DFT results

H interstitial near the interface of SiO2 on Si(001) at +1.5% biaxial strain (5.5 Å deep in the amorphous SiO2 measured from interface #1, number of bonds: 1 to O for charge +1 e, 1 to Si for charge -1 e) was studied in TASK (remark: one site in one model; one charge is only metastable; its depth differs with its charge; the same calculation in HSE06 missed its lab check), where its thermodynamic transition level ε(0/-1) relative to the Si valence band maximum equals -0.16 eV.